With r2SCAN, we obtain for a neutral interstitial Cu atom in Y6ScAlN8 (space group No. 166) (48-atom cell) a calculated widest band gap in the vicinity of the Fermi level of 0.637 eV and a calculated energy gap between occupied and unoccupied states of 0.000 eV.